Ni<sub>6</sub>Ta<sub>7</sub> (R-3m) | r2SCAN | superconducting gap variation over the Fermi surface (r2SCAN) 60 % | ξ<sub>0</sub> (clean limit, r2SCAN) 203 nm | intrinsic London penetration depth 94 nm | electron–phonon coupling constant times mean square phonon energy in r2SCAN 172 meV² | Allen-Dynes logarithmic average frequency ω<sub>ln</sub> calculated with the r2SCAN functional 16.6 meV